Simulation summary

HSE06 on r2SCAN geometries run on amorphous ternary oxide containing indium and zinc in a mole ratio of 1 to 5, Zn atom (bonded to 4 O at 1.98 to 2.02 Å) (the lower in coupling of 2 such), pristine, quenched model 5 (remark: such values missed their lab check; a learned potential made the glass) finished: QCC C_Q for Zn-67 = -14.0 MHz
r2SCAN ΔSCF on r2SCAN+rVV10 geometries run on α-cristobalite SiO2(101) with 4.9 single silanols per nm², N atom (in a molecule with no bond to the surface; bonded to N and 2 C; accepting an H bond from O) of intact adsorbed Me2NNH2, coverage 0.61 per nm² (remark: its lab check passed, but had no case like this) finished: N 1s BE (vs. E_vac of the adsorbate-free surface, one-point calibration to experiment) = 406.55 eV
DD-r2SCAN + one-dimensional multiphonon theory with HSE06 coupling run on tetragonal strontium titanate in I4/mcm, tetragonal, Rh dopant on a Ti site, total spin moment of 1 μB in the 0 charge state and 0 μB in the -1 charge state (remark: depends on the cell's size; may include a distortion of the host itself; from an extrapolated curve; other routes probably dominate; such values missed their lab check badly, and real capture can be far faster) finished: direct NMP hole capture cross section, 300 K, charge state -1 = 6e-17 cm²
DFT-HSE06 run on beta-gallium oxide, Se dopant on an O site, charge +1, spin 1/2, on the O site with 3 Ga at a mean 1.91 Å, about C1 symmetry, nucleus: Se with 3 Ga at 2.32 to 2.51 Å and 1 O at 2.56 Å, part of the defect and with the most spin (remark: this charge is never the stable one; the isotropic part lacks core polarization; in a test radical the isotropic part was over 25% off the all-electron value) finished: selenium-77 isotropic hfcc = 290 MHz, uniaxial hyperfine parameter (A∥ − A_iso)/2 of selenium-77 = 316 MHz
r2SCAN+rVV10 run on Si(100)-2×1 fully terminated by H–Si–Si–H dimers, reaction Si-H* + LaCp3 → Si-La(C5H5)2* + CpH (ligand exchange on a hydrogen-ended surface), cell area 1.18 nm² (remark: its k-points omit Γ, so the gap may be too wide) finished: vacuum-aligned highest occupied eigenvalue of the initial slab = -5.25 eV, pre-reaction slab LUMO (vs. vacuum) = -3.56 eV, vacuum-referenced highest occupied level of the reacted slab once any volatile product has desorbed = -4.58 eV
DFT-r2SCAN run on GaN(0001) with OH on three in four of the top Ga atoms and H2O on the rest, recoil ejection of N from the surface, T = 0 K, cell area A = 1.05 nm², outward recoil ⊥ surface, N bound to 4 substrate Ga atoms, height −2.95 Å relative to the topmost atom (remark: not checked against measurements) finished: unrelaxed binding energy of N (cost of removal as a neutral atom, all atoms fixed) = 8.96 eV
r2SCAN+rVV10 run on isolated Re adatom on Rh(111) (remark: this method missed its lab check on barriers; the slab's magnetism may be an artefact) finished: lowest hopping diffusion barrier = 0.468 eV
HSE06 on r2SCAN geometries run on amorphous ternary oxide containing indium and gallium in a mole ratio of 1 to 1, O atom (bonded to 1 In and 2 Ga at 1.84 to 2.11 Å), pristine, quenched model 7 (remark: such values missed their lab check; a learned potential made the glass) finished: ¹⁷O C_Q = 6.20 MHz
DFT-r2SCAN run on ditungsten carbide in P-31m, trigonal, Cl_i migration, highest saddle point for diffusion in the (001) plane, Cl coordinated by 6 W and 5 C finished: partial charge on chlorine from Bader analysis = -0.90 e, volume of the Cl atom's Bader basin = 12.8 Å3
DFT-HSE06 run on polar Pca2₁ phase of Hf0.25Zr0.75O2 with 3.12 cat.% Ba and compensating vacancies on 1.56% of O sites, fully relaxed Zr24Hf7BaO63 supercell, one special quasi-random structure (remark: not checked against measurements) finished: theoretical energy band gap (counting any defect levels) = 5.3 eV
r2SCAN+rVV10 on rev-vdW-DF2 geometries run on bare CoSi2(111), ending in a Si-Co-Si trilayer, ordered monolayer of the carboxylic acid C11H5F17O2 (R-COOH → RCOO* + ½ H2, R = 1H,1H,2H,2H-perfluorodecyl), grafting density 2.34 molecules/nm², 2 per simulation cell (remark: not checked against measurements) finished: energy of reaction per attached molecule starting from the unfunctionalised substrate and the gas (negative if downhill) = -1.96 eV, WF of the uncoated surface = 5.34 eV
RPBE on r2SCAN+rVV10 geometries run on lone vanadium atom on a free-standing one-layer 1T-TiS2 membrane with two S vacancies, one in each face and as near each other as possible (remark: the same calculation in r2SCAN+rVV10 missed its lab check; the empty opening is metastable) finished: energy at the penetration transition state, referenced to the free atom = -2.83 eV, energy relative to an adatom on the pristine sheet at the transition state for passing through = 1.58 eV
DFT-r2SCAN run on amorphous mixed oxide of indium, gallium and zinc in the atomic proportions 1:3:2, O atom (bonded to 1 In and 2 Ga; 3.06 Å from the defect) at an O vacancy holding two H (charge 0; as two H on metals; the missing O was bonded to 1 Ga and 3 Zn; nearest metals Zn at 1.7 Å, Zn at 2.0 Å, Ga at 2.3 Å, Zn at 2.9 Å and Ga at 3.2 Å) (remark: such values missed their lab check; a learned potential made the glass) finished: ¹⁷O C_Q = 3.92 MHz, asymmetry η_Q of the quadrupole coupling tensor = 0.38
DFT-r2SCAN run on substitutional Ga on the Ta site in amorphous TaC, site average (remark: not checked against measurements; a learned potential made the glass; some hops end in hardly any well; some hops differ from the host atom's; other atoms move most in some hops; some hops don't start from their lowest state; only 2 sites gave a value; sites were chosen for an easy hop of the host's atom) finished: ΔQ relative to Ta self-diffusion (ΔE_m − E_b, vacancy mechanism, E_b > 0 for attraction) = -1.72 eV
HSE06 at r2SCAN's lattice run on 4H-silicon carbide, Mg–Si complex (Mg_Si–Si_C), 4H polytype, charge +4, Cs symmetry, local vibrational mode: the highest of 2 found about its light atoms, mostly of atoms other than the defect's Si, in a phonon gap (remark: its lab check passed, but had no case like this; further local modes may be missing) finished: harmonic wavenumber = 676 cm-1
ωB97M-V//r2SCAN+rVV10 run on (100)-oriented LiF surface, ligand transfer F* + SOCl2 → Cl* + SOFCl, which hands Cl to a top Li atom (originally bonded to 5 F), 1.18 nm² supercell (remark: not checked against measurements) finished: pre-reaction adsorption energy, negative for a bound state = -0.41 eV, ΔE (separated reactants → separated products) = 0.10 eV, energy of reaction from the isolated reactants to the adsorbed products, without desorption = -0.34 eV, energy change on desorption of the gaseous product = 0.44 eV